DFT-r2SCAN predicts that the (110) surface of MoGeSi (P4/mmm, No. 123) (6.9 Å thick film) has an electronic density of states near the Fermi level (within about 0.2 eV) of 0.699 states/eV per atom.